Simulation summary

Within HSE06, Ba2SrLaRuZnO8 (space group Amm2) is found to have a mean atomic volume of 14.7 Å³ per atom.